- monoclinic BiTaF8 [P21/m]: r2SCAN+rVV10 isochoric specific heat at 298 K 0.387 J/(g K)
- 1T-MoS2: r2SCAN+rVV10 energy of formation -0.7 eV/atom; vs experiment: MoS2 (2H, P63/mmc): formation enthalpy -276.14 kJ/mol (298 K)
- monoclinic Zr(H2PO4)(PO4)·2H2O [P21]: r2SCAN (remark: signs depend on the cell's orientation) second-harmonic coefficient (d22) 0.43 pm/V, second-harmonic coefficient (d16) -0.17 pm/V, second-harmonic coefficient (d14) 0.04 pm/V, second-harmonic coefficient (d23) -0.01 pm/V
- hexagonal BiPt3O8 [P63mc]: r2SCAN mean on site force constant (Bi) 202 N/m, mean on site force constant (Pt) 680 N/m, mean on site force constant (O) 231 N/m